{"formula": "VTi₂SrNaSiO₁₀", "sg": "C2", "xc": "r2SCAN", "maximum thickness-mode coupling k_t² for longitudinal bulk acoustic waves [%]": 25.9, "piezoelectric coefficient e33 along the direction of its maximum [C/m2]": 5.26, "highest e31,f of a substrate-clamped film [C/m2]": 2.95, "highest thin-film figure of merit for energy harvesting (e31,f²/ε) [GPa]": 13.4, "hydrostatic piezoelectric coefficient dh [pC/N]": 21.3, "max. thickness-shear k² [%]": 16.5}
{"formula": "Ga2O3", "sg": "Cc", "xc": "r2SCAN", "maximum thickness-mode coupling k_t² for longitudinal bulk acoustic waves [%]": 25.0, "piezoelectric charge coefficient d33 along the direction of its maximum [pC/N]": 35.7, "piezoelectric coefficient e33 along the direction of its maximum [C/m2]": 2.62, "highest e31,f of a substrate-clamped film [C/m2]": 2.64, "maximum longitudinal piezoelectric voltage coefficient [mV m/N]": 149.7, "highest thin-film figure of merit for energy harvesting (e31,f²/ε) [GPa]": 36.7}
{"formula": "SnCuSm₃S₇", "sg": "P6₃", "xc": "r2SCAN", "maximum thickness-mode coupling k_t² for longitudinal bulk acoustic waves [%]": 13.2, "piezoelectric charge coefficient d33 along the direction of its maximum [pC/N]": 41.1, "piezoelectric coefficient e33 along the direction of its maximum [C/m2]": 1.12, "highest e31,f of a substrate-clamped film [C/m2]": 1.08, "maximum longitudinal piezoelectric voltage coefficient [mV m/N]": 226.8, "highest thin-film figure of merit for energy harvesting (e31,f²/ε) [GPa]": 7.6}
{"formula": "CdCa₂P₂", "sg": "Cmc2₁", "xc": "r²SCAN+rVV10", "maximum thickness-mode coupling k_t² for longitudinal bulk acoustic waves [%]": 5.8, "piezoelectric charge coefficient d33 along the direction of its maximum [pC/N]": 19.3, "piezoelectric coefficient e33 along the direction of its maximum [C/m2]": 0.77, "highest e31,f of a substrate-clamped film [C/m2]": 0.95, "maximum longitudinal piezoelectric voltage coefficient [mV m/N]": 114.1, "highest thin-film figure of merit for energy harvesting (e31,f²/ε) [GPa]": 5.8}
{"formula": "barium zinc fluoride (BaZnF₄)", "sg": "Cmc2₁", "xc": "r2SCAN", "maximum thickness-mode coupling k_t² for longitudinal bulk acoustic waves [%]": 5.9, "piezoelectric charge coefficient d33 along the direction of its maximum [pC/N]": 12.5, "piezoelectric coefficient e33 along the direction of its maximum [C/m2]": 0.68, "highest e31,f of a substrate-clamped film [C/m2]": 0.74, "maximum longitudinal piezoelectric voltage coefficient [mV m/N]": 132.0, "highest thin-film figure of merit for energy harvesting (e31,f²/ε) [GPa]": 4.3}
{"formula": "sodium germanate (Na₂GeO₃)", "sg": "Cmc2₁", "xc": "r2SCAN", "maximum thickness-mode coupling k_t² for longitudinal bulk acoustic waves [%]": 12.8, "piezoelectric charge coefficient d33 along the direction of its maximum [pC/N]": 14.3, "piezoelectric coefficient e33 along the direction of its maximum [C/m2]": 0.92, "highest e31,f of a substrate-clamped film [C/m2]": 0.64, "maximum longitudinal piezoelectric voltage coefficient [mV m/N]": 176.6, "highest thin-film figure of merit for energy harvesting (e31,f²/ε) [GPa]": 5.4}
{"formula": "LaCaN₂H", "sg": "R3m", "xc": "r²SCAN+rVV10", "maximum thickness-mode coupling k_t² for longitudinal bulk acoustic waves [%]": 8.8, "piezoelectric charge coefficient d33 along the direction of its maximum [pC/N]": 26.8, "piezoelectric coefficient e33 along the direction of its maximum [C/m2]": 2.28, "highest e31,f of a substrate-clamped film [C/m2]": 2.74, "maximum longitudinal piezoelectric voltage coefficient [mV m/N]": 63.0, "highest thin-film figure of merit for energy harvesting (e31,f²/ε) [GPa]": 20.9}
{"formula": "Hg(IO3)2", "sg": "P21", "xc": "r2SCAN", "maximum thickness-mode coupling k_t² for longitudinal bulk acoustic waves [%]": 27.2, "piezoelectric charge coefficient d33 along the direction of its maximum [pC/N]": 93.2, "piezoelectric coefficient e33 along the direction of its maximum [C/m2]": 1.10, "highest e31,f of a substrate-clamped film [C/m2]": 0.72, "maximum longitudinal piezoelectric voltage coefficient [mV m/N]": 669.5, "highest thin-film figure of merit for energy harvesting (e31,f²/ε) [GPa]": 4.2}
{"formula": "B2O3", "sg": "Fdd2", "xc": "r2SCAN", "maximum thickness-mode coupling k_t² for longitudinal bulk acoustic waves [%]": 0.5, "piezoelectric charge coefficient d33 along the direction of its maximum [pC/N]": 2.3, "piezoelectric coefficient e33 along the direction of its maximum [C/m2]": 0.20, "highest e31,f of a substrate-clamped film [C/m2]": 0.24, "maximum longitudinal piezoelectric voltage coefficient [mV m/N]": 61.0, "highest thin-film figure of merit for energy harvesting (e31,f²/ε) [GPa]": 1.5}
{"formula": "ZnRb₆Te₄", "sg": "P6₃mc", "xc": "r²SCAN+rVV10", "maximum thickness-mode coupling k_t² for longitudinal bulk acoustic waves [%]": 12.1, "piezoelectric charge coefficient d33 along the direction of its maximum [pC/N]": 53.2, "piezoelectric coefficient e33 along the direction of its maximum [C/m2]": 0.39, "highest e31,f of a substrate-clamped film [C/m2]": 0.44, "maximum longitudinal piezoelectric voltage coefficient [mV m/N]": 579.8, "highest thin-film figure of merit for energy harvesting (e31,f²/ε) [GPa]": 2.6}
{"formula": "HoCuSnCl6", "sg": "P3", "xc": "r2SCAN", "maximum thickness-mode coupling k_t² for longitudinal bulk acoustic waves [%]": 23.6, "piezoelectric charge coefficient d33 along the direction of its maximum [pC/N]": 48.1, "piezoelectric coefficient e33 along the direction of its maximum [C/m2]": 0.87, "highest e31,f of a substrate-clamped film [C/m2]": 0.43, "maximum longitudinal piezoelectric voltage coefficient [mV m/N]": 316.7, "highest thin-film figure of merit for energy harvesting (e31,f²/ε) [GPa]": 1.7}
{"formula": "Li₂BH₄Br", "sg": "Pna2₁", "xc": "r2SCAN", "maximum thickness-mode coupling k_t² for longitudinal bulk acoustic waves [%]": 1.5, "piezoelectric coefficient e33 along the direction of its maximum [C/m2]": 0.16, "highest e31,f of a substrate-clamped film [C/m2]": 0.26, "highest thin-film figure of merit for energy harvesting (e31,f²/ε) [GPa]": 1.1, "algebraically smallest principal piezoelectric strain constant under a polar-axis field [pC/N]": -5.7, "max. thickness-shear k² [%]": 3.7}
{"formula": "K2PbF6", "sg": "P31c", "xc": "r2SCAN", "maximum thickness-mode coupling k_t² for longitudinal bulk acoustic waves [%]": 16.3, "piezoelectric charge coefficient d33 along the direction of its maximum [pC/N]": 18.9, "piezoelectric coefficient e33 along the direction of its maximum [C/m2]": 0.55, "highest e31,f of a substrate-clamped film [C/m2]": 0.26, "maximum longitudinal piezoelectric voltage coefficient [mV m/N]": 219.9, "highest thin-film figure of merit for energy harvesting (e31,f²/ε) [GPa]": 1.0}
{"formula": "MoNbCsO₆", "sg": "Ima2", "xc": "r2SCAN", "maximum thickness-mode coupling k_t² for longitudinal bulk acoustic waves [%]": 18.6, "piezoelectric charge coefficient d33 along the direction of its maximum [pC/N]": 48.0, "piezoelectric coefficient e33 along the direction of its maximum [C/m2]": 3.01, "highest e31,f of a substrate-clamped film [C/m2]": 4.73, "maximum longitudinal piezoelectric voltage coefficient [mV m/N]": 78.3, "highest thin-film figure of merit for energy harvesting (e31,f²/ε) [GPa]": 45.4}
{"formula": "MgSrH₄", "sg": "Cmc2₁", "xc": "r2SCAN", "maximum thickness-mode coupling k_t² for longitudinal bulk acoustic waves [%]": 8.8, "piezoelectric charge coefficient d33 along the direction of its maximum [pC/N]": 19.3, "piezoelectric coefficient e33 along the direction of its maximum [C/m2]": 0.74, "highest e31,f of a substrate-clamped film [C/m2]": 0.72, "maximum longitudinal piezoelectric voltage coefficient [mV m/N]": 176.8, "highest thin-film figure of merit for energy harvesting (e31,f²/ε) [GPa]": 5.1}
{"formula": "SnBaK₂S₄", "sg": "Cm", "xc": "r²SCAN+rVV10", "maximum thickness-mode coupling k_t² for longitudinal bulk acoustic waves [%]": 10.7, "piezoelectric charge coefficient d33 along the direction of its maximum [pC/N]": 35.6, "piezoelectric coefficient e33 along the direction of its maximum [C/m2]": 0.57, "highest e31,f of a substrate-clamped film [C/m2]": 0.84, "maximum longitudinal piezoelectric voltage coefficient [mV m/N]": 361.2, "highest thin-film figure of merit for energy harvesting (e31,f²/ε) [GPa]": 7.7}
{"formula": "ZnNa₂SiS₄", "sg": "I4̄", "xc": "r2SCAN", "maximum thickness-mode coupling k_t² for longitudinal bulk acoustic waves [%]": 6.8, "piezoelectric coefficient e33 along the direction of its maximum [C/m2]": 0.60, "highest e31,f of a substrate-clamped film [C/m2]": 1.59, "hydrostatic piezoelectric coefficient dh [pC/N]": 0.0}
{"formula": "AcBiSb2O8", "sg": "C2", "xc": "r2SCAN", "maximum thickness-mode coupling k_t² for longitudinal bulk acoustic waves [%]": 10.0, "piezoelectric charge coefficient d33 along the direction of its maximum [pC/N]": 21.4, "piezoelectric coefficient e33 along the direction of its maximum [C/m2]": 1.66, "highest e31,f of a substrate-clamped film [C/m2]": 2.00, "maximum longitudinal piezoelectric voltage coefficient [mV m/N]": 100.8, "highest thin-film figure of merit for energy harvesting (e31,f²/ε) [GPa]": 17.3}
{"formula": "LN-type zinc metatitanate", "xc": "r2SCAN", "maximum thickness-mode coupling k_t² for longitudinal bulk acoustic waves [%]": 11.1, "piezoelectric charge coefficient d33 along the direction of its maximum [pC/N]": 20.0, "piezoelectric coefficient e33 along the direction of its maximum [C/m2]": 3.12, "highest e31,f of a substrate-clamped film [C/m2]": 2.98, "maximum longitudinal piezoelectric voltage coefficient [mV m/N]": 54.0, "highest thin-film figure of merit for energy harvesting (e31,f²/ε) [GPa]": 23.8}
{"formula": "lithium iodide (LiI)", "sg": "P6₃mc", "xc": "r2SCAN", "maximum thickness-mode coupling k_t² for longitudinal bulk acoustic waves [%]": 2.6, "piezoelectric charge coefficient d33 along the direction of its maximum [pC/N]": 12.4, "piezoelectric coefficient e33 along the direction of its maximum [C/m2]": 0.17, "highest e31,f of a substrate-clamped film [C/m2]": 0.17, "maximum longitudinal piezoelectric voltage coefficient [mV m/N]": 255.2, "highest thin-film figure of merit for energy harvesting (e31,f²/ε) [GPa]": 0.6}
{"formula": "beta-GaO(OH)", "sg": "Pmn21", "xc": "r²SCAN+rVV10", "maximum thickness-mode coupling k_t² for longitudinal bulk acoustic waves [%]": 9.5, "piezoelectric charge coefficient d33 along the direction of its maximum [pC/N]": 6.5, "piezoelectric coefficient e33 along the direction of its maximum [C/m2]": 1.85, "maximum longitudinal piezoelectric voltage coefficient [mV m/N]": 53.4, "hydrostatic piezoelectric coefficient dh [pC/N]": 7.1, "largest shear piezoelectric strain constant [pC/N]": 8.2}
{"formula": "Li2HgSeI2", "sg": "Cmc21", "xc": "r²SCAN+rVV10", "maximum thickness-mode coupling k_t² for longitudinal bulk acoustic waves [%]": 1.7, "piezoelectric charge coefficient d33 along the direction of its maximum [pC/N]": 6.7, "piezoelectric coefficient e33 along the direction of its maximum [C/m2]": 0.25, "highest e31,f of a substrate-clamped film [C/m2]": 0.12, "maximum longitudinal piezoelectric voltage coefficient [mV m/N]": 71.6, "highest thin-film figure of merit for energy harvesting (e31,f²/ε) [GPa]": 0.2}
{"formula": "sodium fluoroborate (NaBF₄)", "sg": "Pmn2₁", "xc": "r2SCAN", "maximum thickness-mode coupling k_t² for longitudinal bulk acoustic waves [%]": 27.5, "piezoelectric coefficient e33 along the direction of its maximum [C/m2]": 0.78, "highest e31,f of a substrate-clamped film [C/m2]": 1.29, "highest thin-film figure of merit for energy harvesting (e31,f²/ε) [GPa]": 24.4, "max. thickness-shear k² [%]": 48.6}
{"formula": "Na4Al3Ge3O12Cl", "sg": "P-43n", "xc": "r2SCAN", "maximum thickness-mode coupling k_t² for longitudinal bulk acoustic waves [%]": 1.3, "piezoelectric charge coefficient d33 along the direction of its maximum [pC/N]": 3.9, "piezoelectric coefficient e33 along the direction of its maximum [C/m2]": 0.24, "highest e31,f of a substrate-clamped film [C/m2]": 0.21, "maximum longitudinal piezoelectric voltage coefficient [mV m/N]": 84.5, "highest thin-film figure of merit for energy harvesting (e31,f²/ε) [GPa]": 1.0}